compound & case & theory & remark & result \\
\hline
HF-mediated Sc–O bond scission in the Sc$_{2}$O$_{3}$ model cluster Sc(OH)F(H$_{2}$O)-OSc(OH)$_{2}$(H$_{2}$O) in water & 3 further explicit waters, etchant at 1 mol/L, a path on which the metal first binds the new group & r2SCAN-D4/SMD//B3LYP-D4 & this method missed its lab check; includes the metal's uptake of water; the metal may hold too few waters; forms with a further bridge, which can be much lower, were left out & Gibbs free energy of the reactant complex relative to the separated reactants at 25 °C -93.7 kJ mol⁻¹; activation free energy from the separated reactants to the first transition state (Sc–F bond formation) at 25 °C -74.2 kJ mol⁻¹; ΔG(INT) relative to isolated reactants (bond unbroken, new metal-bound group other than H₂O, T = 25 °C) -130.1 kJ mol⁻¹; relative free energy of TS2 at 25 °C (Sc-O cleavage, separated reactants taken as zero) -88.6 kJ mol⁻¹; free energy of the product complex with respect to the isolated reactants at 25 °C -101.9 kJ mol⁻¹ \\
H$_{3}$O⁺-mediated Si–O bond hydrolysis in Si(OSiH$_{3}$)F$_{2}$–OSiH$_{3}$ (SiO$_{2}$ cluster model) in aqueous solution & 1 further explicit water, etchant at 1 mol/L, associative path & r2SCAN-D4/SMD//B3LYP-D4 & this method missed its lab check; with so few waters the separated reactants lie too high, so the etchant seems too reactive & Gibbs free energy of the reactant complex relative to the separated reactants at 25 °C 40.4 kJ mol⁻¹; relative Gibbs energy of intermediate 1 (adduct, 25 °C, separated reactants = 0) 89.1 kJ mol⁻¹; Gibbs free energy change from the isolated reactants to the second transition state (hydrogen transfer) at 25 °C 104.9 kJ mol⁻¹; Gibbs free energy of the second intermediate (adduct) relative to the separated reactants at 25 °C 92.7 kJ mol⁻¹; G$_{rel}$ of the 3rd intermediate (adduct, T = 25 °C, zero at isolated reactants) 93.3 kJ mol⁻¹; TS3 free energy referenced to the free reactants (H transfer, 25 °C) 102.0 kJ mol⁻¹ \\
the aqueous cleavage of the Si-O bond of Si(OH)3-OGe(OH)3 (a cluster model of SiGe's oxide) by HF with HCl & 3 further explicit waters, etchant at 1 mol/L, its parts already together, associative path & ωB97M-V/C-PCM//B3LYP-D4 & this method missed its lab check & Gibbs free energy of the reactant complex relative to the separated reactants at 25 °C 11.8 kJ mol⁻¹; activation free energy from the separated reactants to the first transition state (Si–F bond formation) at 25 °C 60.5 kJ mol⁻¹; relative Gibbs energy of intermediate 1 (adduct, 25 °C, separated reactants = 0) 20.3 kJ mol⁻¹; Gibbs free energy change from the isolated reactants to the second transition state (hydrogen transfer) at 25 °C 30.4 kJ mol⁻¹; Gibbs free energy of the second intermediate (adduct) relative to the separated reactants at 25 °C 11.1 kJ mol⁻¹; TS3 free energy vs. free reactants (Si-O bond rupture, 25 °C) 14.3 kJ mol⁻¹ \\
aqueous cleavage of the Si-Si bond of SiH2-SiH2 in the ring SiH2(SiH2)4 (a cluster model of amorphous silicon) by HF & 3 further explicit waters, etchant at 1 mol/L, direct path with no adduct & LC-ωPBE-D3(BJ)/SMD//B3LYP-D4 & this method missed its lab check & Gibbs free energy of the reactant complex relative to the separated reactants at 25 °C 25.9 kJ mol⁻¹; transition-state free energy relative to infinitely separated reactants at 25 °C (Si–F bond forms as Si–Si bond breaks, with 4 H transfers) 118.1 kJ mol⁻¹; free energy of the product complex with respect to the isolated reactants at 25 °C -46.1 kJ mol⁻¹ \\
Si–Si bond rupture in aqueous medium with F⁻ as the etching species (silicon represented by the cluster Si(SiH$_{3}$)(OH)$_{2}$–SiH$_{3}$) & 2 further explicit waters, etchant at 1 mol/L, associative path & r2SCAN-D4/SMD//B3LYP-D4 & this method missed its lab check & Gibbs free energy of the reactant complex relative to the separated reactants at 25 °C -7.3 kJ mol⁻¹; activation free energy from the separated reactants to the first transition state (Si–F bond formation) at 25 °C 27.7 kJ mol⁻¹; relative Gibbs energy of intermediate 1 (adduct, 25 °C, separated reactants = 0) 12.8 kJ mol⁻¹; free energy of the second transition state (Si–Si bond breaking) with respect to the isolated reactants at 25 °C 25.2 kJ mol⁻¹; ΔG(IM2) relative to isolated reactants (bond cleaved, new group on central atom, T = 25 °C) 2.5 kJ mol⁻¹; TS3 free energy referenced to the free reactants (H transfer, 25 °C) -2.2 kJ mol⁻¹ \\
aqueous cleavage of the Ge-Si bond of Ge(OH)-Si at a corner of a ten-atom cage cut from silicon and capped with H, as on a (111) face, with Si elsewhere (a cluster model of SiGe) by water & 3 further explicit waters, in pure water, direct path with no adduct & ωB97M-V/C-PCM//B3LYP-D4 & this method missed its lab check & Gibbs free energy of the reactant complex relative to the separated reactants at 25 °C 14.6 kJ mol⁻¹; free-energy barrier from the separated reactants for Ge–O bond formation and Ge–Si bond cleavage with hydrogen transfer at 25 °C 162.1 kJ mol⁻¹; free energy of the product complex with respect to the isolated reactants at 25 °C 22.8 kJ mol⁻¹ \\
the aqueous cleavage of the Zr-O bond of Zr(OH)3-OZr(OH)3 (a cluster model of ZrO2) by water & 3 further explicit waters, in pure water, hydrolysis & LC-ωPBE-D3(BJ)/SMD//B3LYP-D4 & this method missed its lab check; includes the metal's uptake of water; the metal may hold too few waters; forms with a further bridge, which can be much lower, were left out & Gibbs free energy of the reactant complex relative to the separated reactants at 25 °C -84.5 kJ mol⁻¹; free energy barrier to Zr–O bond breaking measured from the isolated reactants at 25 °C -33.0 kJ mol⁻¹; free energy of the product complex with respect to the isolated reactants at 25 °C -44.2 kJ mol⁻¹ \\
the aqueous cleavage of the Al-N bond of Al(OH)2(H2O)-NH2 (a cluster model of AlN) by HBr & 3 further explicit waters, etchant at 1 mol/L, its parts already together, a path on which the metal first binds the new group & PBE0-D3(BJ)/SMD//B3LYP-D4 & this method missed its lab check; includes the metal's uptake of water; the metal may hold too few waters & Gibbs free energy of the reactant complex relative to the separated reactants at 25 °C -20.3 kJ mol⁻¹; free energy of TS1 (Al–Br formation with H transfer) relative to the isolated reactants at 25 °C -4.8 kJ mol⁻¹; ΔG(INT) relative to isolated reactants (bond unbroken, new metal-bound group other than H₂O, T = 25 °C) -3.9 kJ mol⁻¹; relative free energy of TS2 at 25 °C (Al-N cleavage, separated reactants taken as zero) 36.2 kJ mol⁻¹; free energy of the product complex with respect to the isolated reactants at 25 °C -19.3 kJ mol⁻¹ \\